Computed values

Task: estimate the rev-vdW-DF2 result for hfac adsorbed on Al/Cu-terminated θ-CuAl2(101) (hfac: hexafluoroacetylacetonate) (remark: the surface itself rearranges).
Answer: longest C-F bond length within the adsorbate 1.41 Å